DFT results

Crystal & Space group & System & Functional & Result \\
\hline
Ga₂Al₃BSb₄As₂ & Cm & - & PBEsol & energy of mixing from Ga2Al3BAs6 and Ga2Al3BSb6 in the Cm structure 18.37 meV/atom \\
Rb₄Au₂O(010) surface & C2/m & 8.7 Å film & HSE06 & ionization potential 3.23 eV \\